DFT results

compositionally disordered face-centered cubic Ir0.75Pt0.25 / r2SCAN / mean Bader charge of Ir 0.04 e / mean Bader charge of Pt -0.13 e
O⁺ elimination from IrOBr2⁺ in vacuum to yield IrBr2 / ωB97M-V//ωB97X-D3(BJ) (remark: not checked against measurements) / dissociation energy at 0 K 8.33 eV